MgIn2SnO6 (space group R3)
functional: DFT (r2SCAN)
mass density: 6.51 g/cm³
energy relative to the most stable decomposition products: 19 meV/atom
E_coh: 4.75 eV per atom

Sm2Mn2Fe15 (space group R-3m)
functional: DFT (r2SCAN)
mass density: 7.68 g/cm³
energy relative to the most stable decomposition products: 63 meV/atom
density of states at the Fermi level: 0.80 per eV per atom

Ta2AsS10 (space group P21212)
functional: r2SCAN+D4
mass density: 3.73 g/cm³
energy relative to the most stable decomposition products: 67 meV/atom

AuCu3-type YbPd3
functional: DFT (r2SCAN)
mass density: 12.08 g/cm³
energy relative to the most stable decomposition products: -91 meV/atom
E_coh: 4.31 eV per atom
density of states at the Fermi level: 1.78 per eV per atom

half-Heusler TiPdSn (space group F-43m)
functional: DFT (r2SCAN)
mass density: 7.72 g/cm³
energy relative to the most stable decomposition products: -104 meV/atom
E_coh: 4.65 eV per atom

Na3LiWO5 (space group P-1)
functional: DFT (r2SCAN)
mass density: 4.98 g/cm³
energy relative to the most stable decomposition products: -2 meV/atom
E_coh: 4.93 eV per atom

CuCd2InS4 (space group I-42m)
functional: r2SCAN+rVV10
mass density: 4.82 g/cm³
energy relative to the most stable decomposition products: 10 meV/atom
E_coh: 3.42 eV per atom

Sc4NiAu3 (space group P4/mmm)
functional: DFT (r2SCAN)
mass density: 9.34 g/cm³
energy relative to the most stable decomposition products: 17 meV/atom
E_coh: 4.63 eV per atom
density of states at the Fermi level: 0.63 per eV per atom

Ti2WPd (space group Fm-3m)
functional: DFT (r2SCAN)
mass density: 10.35 g/cm³
E_coh: 5.63 eV per atom
density of states at the Fermi level: 0.36 per eV per atom

Na2La2TiW2O12 (space group R-3), no spin
functional: DFT (r2SCAN)
mass density: 6.48 g/cm³
E_coh: 6.35 eV per atom

MoSi (space group P2_13)
functional: DFT (r2SCAN)
mass density: 7.18 g/cm³
energy relative to the most stable decomposition products: 106 meV/atom
E_coh: 5.46 eV per atom
density of states at the Fermi level: 0.61 per eV per atom

Mn3Ni (space group P-4m2)
functional: DFT (r2SCAN)
mass density: 7.12 g/cm³
energy relative to the most stable decomposition products: 30 meV/atom
E_coh: 3.70 eV per atom
density of states at the Fermi level: 0.69 per eV per atom

Nb2Ga4C5 (space group R-3m)
functional: DFT (r2SCAN)
mass density: 6.71 g/cm³
energy relative to the most stable decomposition products: 355 meV/atom
E_coh: 5.55 eV per atom
density of states at the Fermi level: 0.15 per eV per atom

Sm3CuO (space group Cmcm)
functional: DFT (r2SCAN)
mass density: 8.14 g/cm³
energy relative to the most stable decomposition products: 17 meV/atom
density of states at the Fermi level: 0.68 per eV per atom

NiAs-type PdSb
functional: DFT-PBEsol
mass density: 9.40 g/cm³
energy relative to the most stable decomposition products: -33 meV/atom
density of states at the Fermi level: 0.43 per eV per atom
experimental value: density 9.41 g/cm³ (sudburyite, calculated from X-ray cell)

GaSbO4 (space group Cmmm)
functional: r2SCAN+U
mass density: 6.56 g/cm³
energy relative to the most stable decomposition products: -99 meV/atom
experimental value: GaSbO4 (rutile, P42/mnm): density 6.54 g/cm³

ZrSi2O6 (space group C2/c)
functional: DFT (r2SCAN)
mass density: 3.50 g/cm³
energy relative to the most stable decomposition products: 58 meV/atom
E_coh: 6.79 eV per atom

Ba3GaO (space group Pm-3m)
functional: r2SCAN+rVV10
mass density: 5.25 g/cm³
energy relative to the most stable decomposition products: 22 meV/atom
E_coh: 3.84 eV per atom
density of states at the Fermi level: 0.70 per eV per atom

AcHgIn (space group C2/m)
functional: DFT (r2SCAN)
mass density: 10.12 g/cm³
energy relative to the most stable decomposition products: 35 meV/atom
E_coh: 2.74 eV per atom
density of states at the Fermi level: 0.49 per eV per atom

Cu3InTe4 (space group P-4m2)
functional: r2SCAN+rVV10
mass density: 6.26 g/cm³
energy relative to the most stable decomposition products: 36 meV/atom
E_coh: 3.30 eV per atom
density of states at the Fermi level: 0.44 per eV per atom

LaMn2Ge2 (space group I4/mmm)
functional: DFT (r2SCAN)
mass density: 6.63 g/cm³
energy relative to the most stable decomposition products: -131 meV/atom
density of states at the Fermi level: 0.42 per eV per atom

AgFe2Mo3O12 (space group P-1)
functional: r2SCAN+U
mass density: 4.52 g/cm³
energy relative to the most stable decomposition products: 19 meV/atom

B2 NiGa
functional: DFT (r2SCAN)
mass density: 8.95 g/cm³
energy relative to the most stable decomposition products: 41 meV/atom
E_coh: 4.11 eV per atom
density of states at the Fermi level: 0.40 per eV per atom

TlSc(SO4)2 (space group P-3m1)
functional: r2SCAN+rVV10
mass density: 3.96 g/cm³
energy relative to the most stable decomposition products: 12 meV/atom
E_coh: 4.99 eV per atom

CeSi (space group Pnma)
functional: DFT (r2SCAN)
mass density: 5.71 g/cm³
energy relative to the most stable decomposition products: 11 meV/atom
E_coh: 5.06 eV per atom
density of states at the Fermi level: 1.15 per eV per atom
experimental value: density 5.67 g/cm³ (X-ray density)

DyIr2Si2 (space group P4/nmm)
functional: DFT (r2SCAN)
mass density: 12.13 g/cm³
energy relative to the most stable decomposition products: 28 meV/atom
density of states at the Fermi level: 0.43 per eV per atom

ScSnH (space group P-6m2)
functional: DFT (r2SCAN)
mass density: 5.60 g/cm³
energy relative to the most stable decomposition products: -4 meV/atom
E_coh: 3.82 eV per atom
density of states at the Fermi level: 0.22 per eV per atom

Li3CuS2 (space group Ibam)
functional: rev-vdW-DF2
mass density: 2.57 g/cm³
energy relative to the most stable decomposition products: 2 meV/atom

HfSb (space group Cmcm)
functional: vdW-DF-cx
mass density: 11.16 g/cm³
energy relative to the most stable decomposition products: 13 meV/atom
density of states at the Fermi level: 0.57 per eV per atom

Sr2Sc2Sn2O (space group I4/mmm)
functional: r2SCAN+rVV10
mass density: 4.93 g/cm³
energy relative to the most stable decomposition products: -43 meV/atom
E_coh: 4.73 eV per atom
density of states at the Fermi level: 0.05 per eV per atom

SrGe2O5 (space group Pbam)
functional: DFT (r2SCAN)
mass density: 5.60 g/cm³
energy relative to the most stable decomposition products: 42 meV/atom
E_coh: 5.19 eV per atom

SrIn5 (space group P6/mmm)
functional: DFT (r2SCAN)
mass density: 6.59 g/cm³
energy relative to the most stable decomposition products: 42 meV/atom
E_coh: 2.60 eV per atom
density of states at the Fermi level: 0.47 per eV per atom